* BaSr2Ti3O9 (#164), niobium atom occupying a titanium lattice site (site 1 of 2), sublattice concentration 1/6: PET-MAD-S 1.6 (machine-learned potential) substitution energy E_sub 1.3 eV